First-principles data

| Compound | Symmetry | Theory | Result |
|---|---|---|---|
| RbMo3Se3 | P6_3/m | r2SCAN | B/G 1.76; longitudinal speed of sound 3.16 km s⁻¹; sound velocity v_T (shear mode) 1.80 km s⁻¹; Debye velocity 2.00 km s⁻¹; Θ_D 205 K; minimum lattice thermal conductivity 0.44 W/m·K |
| ZrIrPt2 | P4/mmm | r2SCAN | Pt–Pt nearest-neighbor distance 2.80 Å; shortest Zr–Ir distance 2.80 Å |